Calculated properties

compound, space group, method, result
Ba2CuAu6Ga, R-3m, r²SCAN, average Ba Bader charge 1.41 e; average Cu Bader charge 0.25 e; average Au Bader charge -0.62 e; average Ga Bader charge 0.67 e
Y3IrO, Cmcm, r²SCAN, mean interband ε″ (800–2500 nm) 26
Sc₂ZnSi₂, #12, r²SCAN, Sc 3d PDOS per atom integrated over occupied states 2.0; centroid of the occupied Sc 3d PDOS (EF = 0) -1.92 eV; Zn 3d PDOS per atom integrated over occupied states 9.9; centroid of the occupied Zn 3d PDOS (EF = 0) -8.05 eV; Si 3p PDOS per atom integrated over occupied states 3.4; centroid of the occupied Si 3p PDOS (EF = 0) -3.38 eV
Y3Al4, Immm, r²SCAN, wavelength of the dip in R(λ) 390 nm; R at the reflectance dip 43 %
C14H21NO2S, P1, r2SCAN+rVV10, electron effective mass at 2° from [110] 3.1 m0; electron effective mass at 21° from [11̄0] 5.0 m0; electron effective mass at 3° from c* 32 m0
CsCrP₂Se₅S₂, #5, r2SCAN+rVV10, hole mass along an axis tilted 3° from [101] 0.91 m0; hole mass along an axis tilted 18° from [101̄] 6.6 m0
C₁₆H₂₄CoN₂O₁₄S₂, #2, r2SCAN+rVV10, atomic volume 9 Å³ per atom
Mg₅Ga₄Ge, #123, r²SCAN, Vzz(Ge) -8.18 ×10²¹ V/m²; Ge-site field-gradient asymmetry parameter 0.00; Ge NQCC (absolute value) 38.8 MHz; highest ν_NQR(Ge) 6.46 MHz
VP₂H₈Br₆, #87, r2SCAN+rVV10, V 3d PDOS per atom integrated over occupied states 3.5; centroid of the occupied V 3d PDOS (E_VBM = 0) -2.33 eV; P 3p PDOS per atom integrated over occupied states 3.1; centroid of the occupied P 3p PDOS (E_VBM = 0) -5.66 eV; H 1s PDOS per atom integrated over occupied states 0.7; centroid of the occupied H 1s PDOS (E_VBM = 0) -5.66 eV
CoGa₂Cl₈, #15, r2SCAN+U+rVV10, nearest-neighbour Ga–Cl distance 2.13 Å; nearest-neighbour Co–Cl distance 2.44 Å
Pd6GaGe, I-42m, r²SCAN, free-carrier plasma frequency 3.89 eV; Fermi velocity vF (rms) 4.58 ×10⁵ m/s; figure of merit ρ0λ 15.3 ×10⁻¹⁶ Ω m²; lowest Drude plasma frequency 3.01 eV; maximum plasma frequency 4.26 eV; resistivity–mean free path product along the best axis 12.6 ×10⁻¹⁶ Ω m²
Am5Ru2O12, C2/m, r²SCAN, ρλ along the worst axis 131 ×10⁻¹⁶ Ω m²; charge-current spin polarization Pj 100 %
Sn₅F₁₂, #14, r²SCAN, r²SCAN bandgap excluding SOC 3.90 eV
Ni₃AuZn₂, #123, r²SCAN, partial DOS of Ni 3d states at EF per eV and Ni atom 0.50; partial DOS of Au 5d states at EF per eV and Au atom 0.12; partial DOS of Zn 3d states at EF per eV and Zn atom 0.010
Hf4CN, Imma, r²SCAN, partial DOS of Hf 5d states at EF per eV and Hf atom 0.83; partial DOS of C 2p states at EF per eV and C atom 0.056; partial DOS of N 2p states at EF per eV and N atom 0.053
NdAuSb₂, #129, r2SCAN+rVV10, real permittivity ε′ at 633 nm 6.6; Im(ε) at 633 nm 23